DFT results

intermetallic CoGa2 (Fddd, no. 70)
functional: r2SCAN
avg. Im ε_inter for λ from 800 to 2500 nm: 29

intermetallic CaRuGa (P4/nmm, no. 129)
functional: r2SCAN
avg. Im ε_inter for λ from 800 to 2500 nm: 8.4

Ru2Sr2As2N (C2/m, no. 12)
functional: r2SCAN
avg. Im ε_inter for λ from 800 to 2500 nm: 21

SrIr4Si2 (P42/mnm)
functional: r2SCAN
avg. Im ε_inter for λ from 800 to 2500 nm: 25

Gd2Co2Br (gadolinium cobalt bromide) (P-6m2, no. 187)
functional: r2SCAN
avg. Im ε_inter for λ from 800 to 2500 nm: 12

intermetallic Mn5Rh (Cmmm, no. 65)
functional: r2SCAN
avg. Im ε_inter for λ from 800 to 2500 nm: 27

intermetallic Sc2RhIn (P4/mmm, no. 123)
functional: r2SCAN
avg. Im ε_inter for λ from 800 to 2500 nm: 26

MgCo4B4 (magnesium cobalt boride) (P4_2/nmc, no. 137)
functional: r2SCAN
avg. Im ε_inter for λ from 800 to 2500 nm: 32

Ba2GeAsP (P2_1/m, no. 11)
functional: r²SCAN+rVV10
avg. Im ε_inter for λ from 800 to 2500 nm: 12

MgSc8S4 (magnesium scandium sulfide) (I4/m, no. 87)
functional: r2SCAN
avg. Im ε_inter for λ from 800 to 2500 nm: 31

intermetallic Sc2NiAl3 (P6_3/mmc, no. 194)
functional: r2SCAN
avg. Im ε_inter for λ from 800 to 2500 nm: 37

MgTaB4 (magnesium tantalum boride) (Immm, no. 71)
functional: r2SCAN
avg. Im ε_inter for λ from 800 to 2500 nm: 9.9

intermetallic V3Ru3Pt2 (Pmmm, no. 47)
functional: r2SCAN
avg. Im ε_inter for λ from 800 to 2500 nm: 56

Ba2Ag4Bi3Sb (barium silver bismuth antimonide) (P-4m2, no. 115)
functional: r²SCAN+rVV10
avg. Im ε_inter for λ from 800 to 2500 nm: 14

La2Nb3Si4 (P21/c)
functional: r2SCAN
avg. Im ε_inter for λ from 800 to 2500 nm: 34

intermetallic Sr2PtSn2 (C2/m, no. 12)
functional: r2SCAN
avg. Im ε_inter for λ from 800 to 2500 nm: 17